Simulation summary

Within HSE06+D3, YOBr [P4/nmm, tetragonal] is found to have a computed band gap of 5.60 eV.
Within our DFT code (r²SCAN), WSe2 doped to 10^20.6 cm⁻³ with niobium and grown at 1100 °C with the anion chemical potential a fraction 0.66 of the way from the anion-poor to the anion-rich limit is found to have a log10 of the holes per cm³ of 20.60, a log10 of the solubility per cm³ of 21.08 and a supersaturation of -0.328 eV.
Within r²SCAN+rVV10, the (10-11) surface of BaPdBiH [P3m1] is found to have a surface energy of 0.58 J/m2.
Within our DFT code (r²SCAN), ZnTe doped to 10^16.8 cm⁻³ with phosphorus and grown at 485 °C with the anion chemical potential a fraction 0.42 of the way from the anion-poor to the anion-rich limit (remark: an upper limit) is found to have a log10 of the compensating charge per cm³ of 12.
M'-LuTaO4 [P2/c] was studied in DFT-HSE06, where its computed least direct gap equals 6.12 eV.
Tl2SnF6 [P-3m1] was studied in DFT-HSE06, where its computed least direct gap equals 5.55 eV and its computed band gap with spin-orbit coupling equals 5.35 eV.
diamond (C) with 10^19 cm⁻³ of beryllium incorporated during growth at 1100 °C was studied in VASP (PBEsol with hybrid band edges) (remark: an upper limit), where its log10 of the solubility per cm³ equals 10.00.
AuScSe2 (gold scandium selenide) [P63/mmc, hexagonal] was studied in r²SCAN+rVV10, where its net moment equals 0.00 μB/atom.